Calculated properties

Compound; Symmetry; Theory; Result
Mg2Pt9In; P4/mmm, no. 123; r2SCAN; "partial DOS of Pt 5d states at EF per eV and Pt atom 0.86; partial DOS of In 5s states at EF per eV and In atom 0.14; partial DOS of In 5p states at EF per eV and In atom 0.13"
Rb3Cu8Se6; C2/m, no. 12; r2SCAN; average imaginary part of the interband relative permittivity (800–2500 nm) 1.5